We ran DFT (r2SCAN) on an O atom (bonded to 1 In and 2 Ga; 2.37 Å from the defect) at an O vacancy (charge 0; the missing O was bonded to 3 In and 1 Ga; nearest metals Ga at 1.4 Å, In at 1.9 Å, In at 2.2 Å, In at 2.6 Å and Ga at 3.4 Å) in amorphous InGaZnO4 (remark: not checked against measurements; a learned potential made the glass; with the core hole its sign may differ) and found that its initial-state chemical shift of the O 1s binding energy from its mean in the defect-free film is 0.58 eV and its O 1s BE shift (initial state only, same atom, defective minus pristine) is 0.15 eV.